First-principles data

DFT-r2SCAN gives Sb substituting for Si in SrAl3Si (space group I4mm) (1 in 5) a ΔE_sub of 0.14 eV. N12 gives a Nb-on-Lu substitution in M'-type LuTaO4 (1/4 substitution) a ΔE_sub of 4.91 eV.